{"compound": "gaseous NiCl2(NMe3)", "system": "name: dichloro(trimethylamine)nickel", "method": "ωB97M-V//ωB97X-D3(BJ)", "contribution of nickel 3d atomic orbitals to the molecular orbital holding the excess electron in the relaxed anion [%]": 91, "contribution of chlorine 3p atomic orbitals to the molecular orbital holding the excess electron in the relaxed anion [%]": 8, "RMS radius of the excess-electron orbital in the relaxed anion [Å]": 1.1}
{"compound": "gaseous Ni(OH)(acac)", "system": "name: (acetylacetonato)(hydroxo)nickel", "method": "ωB97M-V//ωB97X-D3(BJ)", "contribution of nickel 3d atomic orbitals to the molecular orbital holding the excess electron in the relaxed anion [%]": 78, "contribution of nickel 4s atomic orbitals to the molecular orbital holding the excess electron in the relaxed anion [%]": 18, "RMS radius of the excess-electron orbital in the relaxed anion [Å]": 1.1}
{"compound": "gaseous Ni(NMe2)2", "system": "name: bis(dimethylamido)nickel", "method": "ωB97M-V//ωB97X-D3(BJ)", "contribution of nickel 3d atomic orbitals to the molecular orbital holding the excess electron in the relaxed anion [%]": 74, "contribution of nickel 4s atomic orbitals to the molecular orbital holding the excess electron in the relaxed anion [%]": 22, "RMS radius of the excess-electron orbital in the relaxed anion [Å]": 1.2}
{"compound": "gaseous NiCl(NH2)", "system": "name: amidochloronickel", "method": "ωB97M-V//ωB97X-D3(BJ)", "contribution of nickel 3d atomic orbitals to the molecular orbital holding the excess electron in the relaxed anion [%]": 81, "contribution of nickel 4s atomic orbitals to the molecular orbital holding the excess electron in the relaxed anion [%]": 16, "RMS radius of the excess-electron orbital in the relaxed anion [Å]": 1.0}